TiPtGe (P6_3mc) | PET-OMAD-S (machine-learned potential) | lowest zone-centre optic mode frequency (negative when imaginary): 75.51 cm^-1
Zn4S3Te (P3m1) | r2SCAN | lowest zone-centre optic mode frequency (negative when imaginary): 42.13 cm^-1 | direction-averaged lattice contribution to the thermal conductivity at 300 K: 10.30 W/(m·K) | lattice contribution to the thermal conductivity normal to the c axis at 300 K: 11.49 W/(m·K) | c-axis component of the lattice thermal conductivity tensor at 300 K: 7.930 W/(m·K) | κl,avg (300 K, no isotope scattering): 10.72 W/(m·K)
Sc3Pt2Al (Immm), -3% (001) biaxial strain, out-of-plane dimension fixed | HSE06 | lowest zone-centre optic mode frequency (negative when imaginary): 58.78 cm^-1
CsCoS2 (Immm), -3.6% uniaxial strain parallel to [001] | PBEsol | lowest zone-centre optic mode frequency (negative when imaginary): 28.75 cm^-1
CdTlPSe (R3m) | PET-MAD-S 1.6 (machine-learned potential) | lowest zone-centre optic mode frequency (negative when imaginary): 31.90 cm^-1
Cu3Au-type Pt3In, -0.8% biaxial strain parallel to (111) | r2SCAN | lowest zone-centre optic mode frequency (negative when imaginary): 99.03 cm^-1
CdAl2 (Fm-3m) | SOGGA | lowest zone-centre optic mode frequency (negative when imaginary): 207.3 cm^-1
BaSrAuGa (R3m) | HSE06 | lowest zone-centre optic mode frequency (negative when imaginary): 59.61 cm^-1
Ag2CrO2 (P-3m1) | r2SCAN | lowest zone-centre optic mode frequency (negative when imaginary): 44.02 cm^-1
Ta3NbW4 (Cmmm) | PET-MAD-S 1.6 (machine-learned potential) | lowest zone-centre optic mode frequency (negative when imaginary): 114.3 cm^-1
Zr2Mo3Ir (R-3m), [11-20]–[1-100] shear strain: +3% | PET-MAD-S 1.6 (machine-learned potential) | lowest zone-centre optic mode frequency (negative when imaginary): 86.77 cm^-1
K2NiF4-type dicalcium silicate, +2.4% uniaxial strain parallel to [110] | r2SCAN | lowest zone-centre optic mode frequency (negative when imaginary): 182.4 cm^-1 | direction-averaged optical dielectric constant: 3.497 | n∞ (orientational average): 1.870; vs experiment: unstrained Ca2SiO4 (β (larnite), P21/c): refractive index 1.715 (at 589 nm)
RbCo2P2 (I4/mmm), at the lattice parameters of CsCo2P2 | r2SCAN | lowest zone-centre optic mode frequency (negative when imaginary): 69.42 cm^-1
Ga5P4Sb (R3m), at 3 GPa | SG4 | lowest zone-centre optic mode frequency (negative when imaginary): 35.67 cm^-1
TlAuI2 (C2/m), -0.5% uniaxial strain along [001] | r2SCAN | lowest zone-centre optic mode frequency (negative when imaginary): 26.61 cm^-1 | direction-averaged optical dielectric constant: 5.099 | n∞ (orientational average): 2.258
BeZnS2 (P3m1) | MACE-MPA-0 (machine-learned potential) | lowest zone-centre optic mode frequency (negative when imaginary): 116.9 cm^-1
Be4CdTe5 (I-4m2) | GFN1-xTB (tight binding) | lowest zone-centre optic mode frequency (negative when imaginary): 47.18 cm^-1
rhombohedral Bi2Se3 (R-3m), -1.5% uniaxial strain along [0001] | PET-OMAD-S+D3(BJ) (machine-learned potential) | lowest zone-centre optic mode frequency (negative when imaginary): 49.51 cm^-1
1T-palladium diselenide | rVV10 | lowest zone-centre optic mode frequency (negative when imaginary): 106.6 cm^-1
MgLa2HfO6 (R-3) | HSE06 | lowest zone-centre optic mode frequency (negative when imaginary): -48.65 cm^-1
YGaH6 (R-3m) | HSE06 | lowest zone-centre optic mode frequency (negative when imaginary): -512.9 cm^-1
LaIrGa3 (I4mm) | PBEsol | lowest zone-centre optic mode frequency (negative when imaginary): 61.80 cm^-1 | 300 K lattice-scattering resistivity in the basal plane: 28.31 micro-ohm cm | phonon-limited resistivity along the c axis at 300 K: 54.75 micro-ohm cm | electron-phonon coupling strength λ: 0.721 | electron mean free path at 300 K: 4.269 nm
HfZrNb2Si2 (I4mm) | r2SCAN | lowest zone-centre optic mode frequency (negative when imaginary): 116.2 cm^-1
Ca4Pt (Pm-3m) | PBEsol | lowest zone-centre optic mode frequency (negative when imaginary): 55.31 cm^-1